Computed values

Sn2Ge2Si3C in No. 6
functional: WC
density of states within about 0.4 eV of the Fermi energy: 0.123 states/eV per atom

TaAl in I41/amd
functional: r2SCAN meta-GGA
density of states within about 0.4 eV of the Fermi energy: 0.536 states/eV per atom

LaNiAgSi2 in No. 129
functional: N12
density of states within about 0.4 eV of the Fermi energy: 0.414 states/eV per atom

TiPd2 in No. 139, vanadium substituting for palladium, 1 in 18
functional: HSE06 hybrid DFT
density of states within about 0.4 eV of the Fermi energy: 0.395 states/eV per atom
spin polarization near the Fermi level: 0.68 %
net magnetic moment of the simulation cell (spin only): 3.161 μB
highest spin moment of any atom: 2.483 μB